First-principles data

RPBE//rev-vdW-DF2 gives the bond scission of adsorbed CF2O that gives CFO* and F* on cobalt (0001) (remark: not checked against measurements) an energy of reaction with all species adsorbed separately of -1.03 eV.
PBEsol ΔSCF on r2SCAN+rVV10 geometries predicts that an N atom (in C6H6N; bonded to H and C, and to Hf of the surface; accepting an H bond from O) of the adsorbed product of the step OH* + aniline → NHPh* + H2O on hydroxyl-covered monoclinic HfO2(-111) with OH densities of 2.3 nm⁻² (terminal) and 2.3 nm⁻² (bridging) (adsorbed at an areal density of 0.76/nm²) (remark: not checked against measurements; the product may have lower forms) has a N 1s XPS chemical shift vs. N bonded to 2 H and C in gas-phase aniline (C6H5NH2) of -2.71 eV.
transition-state theory on r2SCAN+rVV10 gives H2O adsorbed on a full inhibitor layer of pyridine (bound by pyridine → C5H4N* + ½ H2; 4.7 per nm²) on clean (111) surface of copper (1.48 nm² surface unit cell) (remark: this method missed its lab check on layers' densities and losses) an Arrhenius E_a for molecular desorption at 250 °C of 0.25 eV, a log10 of the pre-exponential for desorption of the adsorbed molecule without reaction, in s⁻¹, at 250 °C of 14.8, a log10 of the rate coefficient for molecular desorption in s⁻¹ at 150 °C of 11.8, a log10 of the rate coefficient for molecular desorption in s⁻¹ at 250 °C of 12.4, a log10 of the rate coefficient for molecular desorption in s⁻¹ at 350 °C of 12.8 and a log10 of the rate coefficient for molecular desorption in s⁻¹ at 450 °C of 13.0.
scalar-relativistic CCSD(T) predicts that the isolated neutral Be–La diatomic system (ΔE = E_pair − ΣE_atom, lowest electronic state identified) (remark: not checked against measurements) has an energy relative to the separated atoms at R = 0.4 Å of 906.3 eV, an energy relative to the separated atoms at R = 0.45 Å of 675.1 eV, an energy relative to the separated atoms at R = 0.6 Å of 299.6 eV, an energy relative to the separated atoms at R = 0.7 Å of 183.8 eV, an energy relative to the separated atoms at R = 0.8 Å of 118.9 eV and an energy relative to the separated atoms at R = 0.9 Å of 80.02 eV.
r2SCAN molecular dynamics predicts that the recoil ejection of O from the surface of α-cristobalite SiO2(101) at a coverage of 4.9 F/nm² (T = 0 K, cell area A = 1.63 nm², E_recoil = 11.92 eV, outward and ⊥ surface, O bound to 2 substrate Si atoms, height −1.42 Å relative to the topmost atom, single trajectory) has a local magnetic moment in the atomic spheres of the O at 4.61 fs of 0.00 μ_B, a local magnetic moment in the atomic spheres of the O at 10.01 fs of 0.00 μ_B, a local magnetic moment in the atomic spheres of the O at 17.61 fs of 0.39 μ_B, a local magnetic moment in the atomic spheres of the O at 26.79 fs of 1.27 μ_B, a local magnetic moment in the atomic spheres of the O at 41.49 fs of 1.41 μ_B and a local magnetic moment in the atomic spheres of the O at 62.49 fs of 1.49 μ_B.
PBE0-D3(BJ)//ωB97X-D3(BJ) predicts that the ionizing electron–Ni(CO)2(PF3) collision in the gas phase that yields the Ni(CO)2 cation, a neutral PF3 fragment and 2 free electrons (remark: not checked against measurements; the double hybrid and the other functionals disagree) has an E_th (thermochemical, 0 K) of 8.82 eV.
r2SCAN+rVV10 predicts that an inhibitor layer of octylphosphonic acid (bound by OctPO3H2 → OctPO3H2*) on amorphous Al2O3 with 7.2 OH per 100 Å² of surface (0.9 molecules per nm² in a 1.11 nm² surface cell) (remark: one patch of a glass that a learned potential made; some protons have moved; the slab has a lower form) has a mean O-Al bond length to the surface of 1.80 Å, a mean fragment charge (Bader) for the largest adsorbed piece of a molecule of -0.85 e and a change in the cell's dipole moment from the uninhibited surface (positive if its positive end points outward) of 0.09 e Å.
HSE06 on r2SCAN geometries predicts that an O atom (bonded to 2 In and 1 Zn at 1.96 to 2.12 Å) in amorphous indium gallium zinc oxide with an atomic ratio of In:Ga:Zn = 5:1:6 (undefected host, quenched structure no. 3) (remark: such values missed their lab check; a learned potential made the glass) has a C_Q(¹⁷O) of 5.72 MHz.
r2SCAN predicts that an In atom (bonded to 4 O at 2.04 to 2.09 Å) in amorphous In-Zn oxide (In:Zn = 5:1) (defect-free, quenched sample 1) (remark: such values missed their lab check, which had only other elements; a learned potential made the glass) has a ¹¹⁵In NMR quadrupolar coupling parameter C_Q of 167 MHz and an asymmetry η_Q of the quadrupole coupling tensor of 0.38.
r2SCAN+rVV10 predicts that the etch step (*N)2SiF2 + H2O(g) → (*N)SiF2(OH) + *NH (H2O breaking the Si-N back bond; once the site has reacted with 1 HF; the site also has a dative bond to *NH2) on β-Si3N4(0001) (OH: 6.0 nm⁻², NH: 6.0 nm⁻²) (1.50 nm² supercell) (remark: the surface is metastable, as it has a lower form; charges from the smooth valence density) has a combined Bader charge of the atoms originally in the gas phase, with the products still adsorbed of -0.30 e.
HSE06 gives the H_i defect in hafnon (hafnium silicate) (charge 0, spin 1/2, about C2 symmetry, nucleus: Si with 4 O at 1.63 to 1.64 Å, 1.91 Å from the atom with the most spin, mean of 2 alike) (remark: this charge is never the stable one; the isotropic part lacks core polarization) an isotropic hyperfine interaction with the ²⁹Si nucleus of 26.4 MHz and an anisotropic ²⁹Si hyperfine constant b (A∥ = a + 2b) of -1.57 MHz.
scalar-relativistic CCSD(T) predicts that an isolated pair of neutral Be and Cr atoms (lowest electronic state found, head-on collision, by centre-of-mass energy) (remark: not checked against measurements) has a r_min at 1 eV of 1.773 Å, a r_min at 3 eV of 1.563 Å, a r_min at 10 eV of 1.182 Å, a r_min at 30 eV of 0.902 Å, a r_min at 100 eV of 0.669 Å and a r_min at 300 eV of 0.462 Å.